When CdAuP3 [C2/m] is calculated with WC, the calculated electronic band gap is 0.00 eV.

We ran DFT (LDA) on lanthanum oxytelluride (La2O2Te) [I4/mmm] (-1% biaxial strain in the (001) plane) and found that its calculated smallest direct gap is 2.015 eV.

We ran DFT (LDA) on Ti6GaAs [P-6m2] (-2% biaxial strain in the (0001) plane) and found that its density of states N(E) averaged over approximately E_F ± 0.2 eV is 0.916 states/eV per atom.

When CuAu-ordered GaAlN2 [P-4m2] is calculated with DFT-PBEsol, the atomic volume is 10.9 Å^3/atom.

When ZrTi3Si4 [Pm] is calculated with optB88-vdW, the calculated electronic band gap is 0.00 eV.

When an ultrathin sheet of In2SeS is calculated with HSE06@PBE (remark: doubtful), the ionization potential (IP) is 6.72 eV.

We ran DFT-r2SCAN on YZnFeO4 [R3m] (remark: doubtful: it includes the strain energy of another functional's geometry) and found that its E_f is -2.41 eV/atom.

We ran MACE-MPA-0 (machine-learned potential) on BaSrNb2O6 [Fm-3m] (-0.75% biaxial strain in the (001) plane) and found that its atomic volume is 13.8 Å^3/atom.